{"formula": "CaNiSi2", "sg": "R-3m, no. 166", "xc": "HSE06", "theoretical bandgap energy [eV]": 0.00}
{"formula": "HfTi7O16", "sg": "P1, no. 1", "xc": "HSEsol", "theoretical bandgap energy [eV]": 3.86}
{"formula": "MgZnS2", "sg": "P3m1, no. 156", "xc": "HSE06", "theoretical bandgap energy [eV]": 3.62}
{"formula": "CsGeTaS5", "sg": "P-1, no. 2", "xc": "WC", "theoretical bandgap energy [eV]": 1.06, "expt.": "CsGeTaS5 (triclinic): band gap 1.99 eV"}
{"formula": "Pb2Sn2SeS3", "sg": "Cmmm, no. 65", "case": "uniaxial strain ∥ [001]: -0.5%", "xc": "HSE06", "theoretical bandgap energy [eV]": 0.00}
{"formula": "HfZr3S6Se2", "sg": "R-3m, no. 166", "case": "at the lattice parameters of TiZr3S6Se2", "xc": "LDA", "theoretical bandgap energy [eV]": 0.00}
{"formula": "NaBaHgBi", "sg": "F-43m", "case": "+0.5% biaxial strain in the (111) plane", "xc": "QSGW", "theoretical bandgap energy [eV]": 1.30}
{"formula": "Ti3Mo5", "sg": "Im-3m", "xc": "r2SCAN+rVV10", "theoretical bandgap energy [eV]": 0.00}